Simulation summary

According to HSE06, F on C's site in 3C-SiC in F-43m (3C polytype, charge +2, spin 1/2, about C3v symmetry, nucleus: C with 4 Si at 1.88 to 1.89 Å, 3.57 Å from the atom with the most spin, mean of 3 alike) (remark: probably depends on the cell's size) has an isotropic ¹³C hyperfine coupling a of 10.1 MHz, an axial ¹³C hyperfine coupling b (A∥ = a + 2b) of 0.07 MHz, a net spin on the atom (in its Voronoi cell) of 0.001 electrons and a net s spin on the atom (in its PAW sphere) of 0.001 electrons.